{"formula": "K2TeBr6", "sg": "Fm-3m", "case": "at 2 GPa", "xc": "GLLB-SC", "average electron effective mass [m0]": 0.36}
{"formula": "AlNbO4 (aluminum niobate)", "sg": "P-4m2, no. 115", "xc": "DFT-PBE", "remark": "doubtful", "average electron effective mass [m0]": 0.71}
{"formula": "ordered Hf0.5Zr0.5GeO4", "sg": "C2/m, no. 12", "case": "on the lattice of HfZrTi2O8", "xc": "DFT (r2SCAN)", "remark": "doubtful", "average electron effective mass [m0]": 0.84}
{"formula": "WMo2S4Se2", "sg": "Cm", "case": "+0.75% uniaxial strain along [010]", "xc": "PBE+D3(BJ)", "remark": "doubtful", "average electron effective mass [m0]": 0.58}
{"formula": "Rb2CaH4", "sg": "I4/mmm, no. 139", "case": "-1% biaxial strain in the (110) plane", "xc": "WC", "average electron effective mass [m0]": 0.71}
{"formula": "H4ScNF4", "sg": "I4/mcm", "xc": "PBE+D3(BJ)", "average electron effective mass [m0]": 0.61}
{"formula": "GaPSe4", "sg": "I-4, no. 82", "case": "-2.4% biaxial strain in the (001) plane", "xc": "revPBE+D3(BJ)", "remark": "doubtful: it relaxed to a cell whose proportions differ from the given one's by over 8%", "average electron effective mass [m0]": 0.66}
{"formula": "InGaO3", "sg": "R-3", "xc": "DFT (r2SCAN)", "average electron effective mass [m0]": 0.20}
{"formula": "CaSnTi2O6", "sg": "Amm2", "xc": "DFT-PBE", "remark": "doubtful", "average electron effective mass [m0]": 1.34}
{"formula": "ordered Cd0.2Zn0.8Se", "sg": "I-4m2, no. 119", "case": "+1.2% biaxial strain in the (001) plane", "xc": "DFT (LDA)", "average electron effective mass [m0]": 0.08}
{"formula": "rhombohedral BaTiO3", "sg": "R3m", "case": "-1.2% biaxial strain in the (0001) plane", "xc": "vdW-DF-cx", "average electron effective mass [m0]": 0.76, "experiment": "unstrained BaTiO3 (P4mm): electron mass 6.5 m_e"}
{"formula": "defect chalcopyrite HgGa2Se4", "sg": "I-4", "xc": "DFT (LDA)", "average electron effective mass [m0]": 0.09}
{"formula": "Sn3SSe5", "case": "2D slab, +2% biaxial strain in its plane", "xc": "DFT-PBEsol", "remark": "doubtful", "average electron effective mass [m0]": 0.33}
{"formula": "cubic perovskite lead hafnate", "xc": "DFT-PBEsol", "average electron effective mass [m0]": 0.27}
{"formula": "ordered Li2TiSi0.5Ge0.5O5", "sg": "P-4m2, no. 115", "case": "+1.2% biaxial strain in the (001) plane", "xc": "DFT-PBEsol", "average electron effective mass [m0]": 2.29}
{"formula": "ordered Ge0.25Si0.75O2", "sg": "Cmmm, no. 65", "case": "-0.8% biaxial strain in the (001) plane", "xc": "DFT-PBE", "average electron effective mass [m0]": 0.43}